Q: What does rev-vdW-DF2 on r²SCAN+rVV10 geometries give for the reaction Si-O + HBr → Si-Br + H-O of one molecule with one Si-O bond in amorphous SiO2 network (search over bonds of this kind, lowest result) (remark: barely checked against measurements; a learned potential made the glass; probably about 0.2 eV too low, to judge by coupled cluster on molecules)?
A: The ΔE‡ (relative to the separated gas molecule and glass) is 0.59 eV.

Task: estimate the DD-RSH-CAM result for B-site In in Al7BN8 in Cm (atomically ordered alloy) (remark: the carriers may be the host's own; a charge may not be stable).
Answer: lowest thermodynamically stable charge state -2 e

Q: What does HSE06 (relaxed in HSE06) give for a molecule of N2 occupying an interstice of the amorphous Ga2O3 network (Fermi energy at the conduction band edge, relative to gaseous N2) (remark: a learned potential made the glass; not checked against measurements; without dispersion)?
A: The site-to-site spread (1σ) in formation energy next to voids for charge state 0 is 0.60 eV.

Task: estimate the HSE06 + transition-state theory with r²SCAN prefactors result for interstitial H in amorphous In-Ga-Zn oxide (In:Ga:Zn = 4:1:1) (174-atom sample no. 7) (remark: a learned potential made the glass; the activation energy is too high, to judge by measurements; corrected for the glass's own relaxation).
Answer: activation energy of the defect diffusion coefficient, charge +1, 100–400 °C 1.05 eV and base-10 logarithm of the diffusivity prefactor D0 in cm²/s in the +1 charge state, 100–400 °C -1.3

Q: What does rev-vdW-DF2 give for Al(N(CH3)3) adsorbed on Pt(111) (remark: this method missed its lab check)?
A: The reaction energy to form it from solid aluminum and gaseous CH4, NH3 and H2 is -1.02 eV.

Task: estimate the HSE06 hybrid DFT result for In on N's site in free-standing monolayer h-BN (remark: such values missed their lab check).
Answer: (+/0) level relative to the valence band maximum 1.71 eV, ε(+1/0) − E_vac -4.86 eV, (0/-) level relative to the valence band maximum 4.85 eV and ε(0/-1) − E_vac -1.72 eV

Task: estimate the optB88-vdW//rev-vdW-DF2 result for cyclo[CH2CH2CH2CHCHCH]* → chd* + H* on Ru(10-15) (chd: 1,3-cyclohexadiene) (remark: not checked against measurements).
Answer: energy of reaction with all species adsorbed separately -0.39 eV

Q: What does transition-state theory on r²SCAN+rVV10 give for the reaction O-H* + Hf(NEtMe)4 → O-Hf(NEtMe)3* + HNEtMe (Hf(NEtMe)4 = tetrakis(ethylmethylamido)hafnium) at a full inhibitor layer of aniline (bound by aniline + OH* → C6H6N* + H2O; 4.2 per nm²), less one molecule per cell, on amorphous HfO2 with 6.7 OH per nm² (1.19 nm² cell, gas at 10 Pa) (remark: not checked against measurements; a surface atom is drawn up, over an unknown barrier; an unconfirmed saddle; crowded by its periodic images; one patch of a glass that a learned potential made; with estimated vibrations)?
A: The log10 of the prefactor of the reaction from the adsorbed state in s⁻¹ at 250 °C is 12.2 and the base-10 logarithm of the unimolecular rate constant from the adsorbed state in s⁻¹ at 250 °C is 0.4.

Task: estimate the r²SCAN + T-matrix and Boltzmann transport result for Sn on Al's site in AlSb in F-43m (charge +1, no free-carrier scattering, 1e20 defects/cm³) (remark: this method missed its lab check on dopants that give free carriers; the defect's scattering is probably a little low).
Answer: mode-averaged phonon-defect scattering rate at 0.5 THz with only the interatomic force constants (IFCs) perturbed 0.0034 ns⁻¹, mode-averaged phonon-defect scattering rate at 1 THz with only the interatomic force constants (IFCs) perturbed 0.096 ns⁻¹, mode-averaged phonon-defect scattering rate at 1.5 THz with only the interatomic force constants (IFCs) perturbed 1.3 ns⁻¹, mode-averaged phonon-defect scattering rate at 2 THz with only the interatomic force constants (IFCs) perturbed 13 ns⁻¹ and mode-averaged phonon-defect scattering rate at 3 THz with only the interatomic force constants (IFCs) perturbed 6.7 ns⁻¹

Q: What does RPBE on r²SCAN+rVV10 geometries give for single Pb adatom on a free-standing pristine 1T-HfS2 monolayer (remark: the same calculation in r2SCAN+rVV10 missed its lab check; may not be converged)?
A: The ETS (through-sheet penetration, free atom = 0) is 3.30 eV.

Task: estimate the transition-state theory on optB88-vdW//r²SCAN+rVV10 result for the reaction [C4H9S]* + TaCl5 → Cl* + [C4H9S]TaCl4 at a full inhibitor layer of butanethiol (bound by BuSH → C4H9S* + ½ H2; 5.9 per nm²) on Mo(110) (clean surface) (1.54 nm² supercell, gas pressure 10 Pa) (remark: not checked against measurements; an inhibitor lifts off the surface, over an unknown barrier; from a constrained structure, not a true saddle; includes a rearrangement of the surface; the separated products may be too high; the top may be a constrained point on the way into the layer; with estimated vibrations).
Answer: log10 of the net turnover frequency in s⁻¹ at 250 °C, neglecting competing reactions -14.2, log10 of the net turnover frequency in s⁻¹ at 400 °C, neglecting competing reactions -11.2 and log10 of the net turnover frequency in s⁻¹ at 550 °C, neglecting competing reactions -9.3

Task: estimate the r²SCAN+rVV10 result for a shorted capacitor of tetragonal (P4mm) BaTiO3 (001) between Au(001) electrodes (16 cation planes thick, ending in TiO2 below and BaO above, fcc Au strained to fit the film, abrupt single-domain model, polarized toward the top interface) (remark: the same calculation in HSE06 missed its lab check; sensitive to the k-mesh; a band edge is near the Fermi level in r2SCAN+rVV10, so carriers may spill into the film).
Answer: electron barrier height for polarization directed away from the interface 0.20 eV, n-type SBH (polarization into the interface) 0.37 eV, hole barrier Φh at the interface with negative bound polarization charge 2.03 eV and hole Schottky barrier height with polarization pointing toward the interface 1.86 eV

Task: estimate the ωB97M-V/SMD//B3LYP-D4 result for the first intermediate in the aqueous cleavage of the Si-N bond of Si(OH)2-NH in the ring Si(OH)2NH(SiH2NH) (a cluster model of silicon nitride) by acid hydrolysis with H3O⁺ (3 further explicit waters, etchant at 1 mol/L, associative path; at this point: adduct).
Answer: Si(central)–N(leaving) Wiberg index 0.78, intrinsic atomic orbital (IAO) charge on the Si center 1.83 e and charge of the departing N atom in the intrinsic atomic orbital basis -1.19 e

Task: estimate the r²SCAN-D4/SMD//B3LYP-D4 with no outer waters result for the aqueous conversion of [LaF3(OH)(H2O)3]⁻ (distorted capped trigonal prismatic, singlet) to [LaF3(OH)(H2O)]⁻ (trigonal bipyramidal, singlet) (balanced by liquid water) (remark: not checked against measurements).
Answer: standard Gibbs energy difference (products − reactants) at 25 °C -5.6 kJ/mol

Q: What does r²SCAN+rVV10//rev-vdW-DF2 give for Mo(CO)6/MoSi2(10-11) (hexagonal phase, Si termination) (remark: the same calculation in rev-vdW-DF2 missed its lab check on binding energies)?
A: The adsorption Gibbs free energy ΔG_ads(T, p) at T = 200 °C and p = 10 Pa, harmonic approximation is 0.79 eV, the adsorption Gibbs free energy ΔG_ads(T, p) at T = 300 °C and p = 10 Pa, harmonic approximation is 1.04 eV and the adsorption Gibbs free energy ΔG_ads(T, p) at T = 400 °C and p = 10 Pa, harmonic approximation is 1.28 eV.

Task: estimate the optB88-vdW//rev-vdW-DF2 result for splitting of chemisorbed Al(CH3)2Cl2 into adsorbed Al(CH3)2Cl and a chlorine adatom on Al-terminated Al3Ta(110) (remark: the same calculation in rev-vdW-DF2 missed its lab check; an earlier saddle may be higher).
Answer: activation energy (Ea) relative to the adsorbed reactant state 0.61 eV

Task: estimate the harmonic transition-state theory on optB88-vdW//rev-vdW-DF2 result for CHCOH(a) → CCOH(a) + H(a) on the Cu(111) facet (remark: the same calculation in rev-vdW-DF2 missed its lab check on barriers).
Answer: log10 of the rate constant of the forward reaction in s⁻¹ at 200 °C -4.3, log10 of the rate constant of the forward reaction in s⁻¹ at 300 °C -1.1, log10 of the rate constant of the forward reaction in s⁻¹ at 400 °C 1.1, common logarithm of the rate constant of the back reaction in s⁻¹ per site, at 300 °C and unit coverages 4.7 and common logarithm of the reaction probability per molecule striking the surface from the gas at 300 °C -3.2

Q: What does scalar-relativistic Hartree-Fock give for the Ni–Hg pair (neutral atoms, isolated) (lowest state found, E(AB) − E(A) − E(B)) (remark: not checked against measurements)?
A: The E_int at R = 1.4 Å is 35.78 eV, the E_int at R = 1.5 Å is 24.21 eV, the E_int at R = 1.6 Å is 16.62 eV, the E_int at R = 1.8 Å is 8.177 eV, the E_int at R = 2 Å is 4.105 eV and the E_int at R = 2.2 Å is 2.156 eV.

Task: estimate the collision theory for hard spheres 5 Å across result for the gas-phase protolysis Cu(iPr-amd) + HI → CuI + HiPr-amd (HiPr-amd: N,N'-diisopropylacetamidine, iPr-amd: N,N'-diisopropylacetamidinate) (remark: not checked against measurements; no saddle was found, and the real rate may be far lower; the pair may be trapped as a complex).
Answer: log10 k∞ at 100 °C (upper limit, k∞ in cm³ molecule⁻¹ s⁻¹) -9.6, log10 k∞ at 200 °C (upper limit, k∞ in cm³ molecule⁻¹ s⁻¹) -9.6, log10 k∞ at 300 °C (upper limit, k∞ in cm³ molecule⁻¹ s⁻¹) -9.5 and log10 k∞ at 400 °C (upper limit, k∞ in cm³ molecule⁻¹ s⁻¹) -9.5

Q: What does scalar-relativistic LDA give for an isolated pair of neutral Lu and W atoms (lowest electronic state found, relative to the separate atoms) (remark: not checked against measurements; lacks spin-orbit coupling, which matters here)?
A: The E_int at R = 1.1 Å is 149.8 eV, the E_int at R = 1.2 Å is 90.22 eV, the E_int at R = 1.3 Å is 54.25 eV, the E_int at R = 1.4 Å is 31.78 eV, the E_int at R = 1.5 Å is 17.82 eV and the E_int at R = 1.6 Å is 9.352 eV.

Task: estimate the LAK on r²SCAN geometries result for a Ga atom (bonded to 6 O; 2.42 Å from the defect) at interstitial H (charge +1; as a hydroxyl; nearest metals In at 2.3 Å, Ga at 2.4 Å, In at 2.5 Å, Ga at 2.6 Å and Ga at 2.9 Å) in amorphous form of InGaZnO4 (remark: such values missed their lab check; a learned potential made the glass).
Answer: C_Q(⁷¹Ga) 6.4 MHz

Task: estimate the CCSD(T)//ωB97X-D3(BJ) result for the gas-phase dissociative ionization e⁻ + PH(OMe) → PH + OCH3⁺ (rearranged) + 2 e⁻ (remark: not checked against measurements).
Answer: thermochemical threshold Eth(0 K) 10.46 eV

Q: What does r2SCAN meta-GGA give for Si on La's site in hexagonal La2O3 in P-3m1 (charge -1)?
A: The ⟨q_Bader⟩ over 2 O atoms at 3.9 Å from the defect centre is -1.36 e, the net Bader charge of one lanthanum atom located 3.9 Å from the centre of the defect is 2.10 e and the ⟨q_Bader⟩ over 2 La atoms at 4.0 Å from the defect centre is 2.10 e.

Q: What does RPBE-D3//r²SCAN+rVV10 give for B2H6 on the fully Si–OH terminated 4H-SiC(0001) surface (adsorbed without dissociation, 1.02/nm²) (remark: not checked against measurements; an idealized termination)?
A: The ΔE_ads (negative means binding) is -0.26 eV.